{"compound": "m-ZrO₂", "system": "complex formed by an oxygen interstitial and a silicon-on-zirconium substitution, charge -1, spin 1/2, about C1 symmetry, nucleus: Zr with 7 O at 2.08 to 2.21 Å, 3.28 Å from the atom with the most spin", "method": "DD-PBE0 on HSE06 geometries", "remark": "this charge is never the stable one; the isotropic part is numerically unsure by about 3 MHz; the isotropic part lacks core polarization", "isotropic ⁹¹Zr hyperfine coupling a [MHz]": 5.35}
{"compound": "ordered Hf₀.₅Zr₀.₅O₂", "space_group": "Pc, #7", "system": "complex formed by a tungsten-on-hafnium substitution and a fluorine-on-oxygen substitution, polar orthorhombic phase, Hf and Zr in alternate (001) planes, charge 0, spin 3/2, on the O site with 2 Hf and 1 Zr at a mean 2.11 Å, about C1 symmetry, nucleus: Zr with 7 O at 2.04 to 2.29 Å, 3.42 Å from the atom with the most spin", "method": "r²SCAN on HSE06 geometries", "remark": "hardly checked against measurements for such a metal; the isotropic part is numerically unsure by about 3 MHz; the isotropic part lacks core polarization; in a test radical the isotropic part was over 25% off the all-electron value", "isotropic ⁹¹Zr hyperfine coupling a [MHz]": -4.37}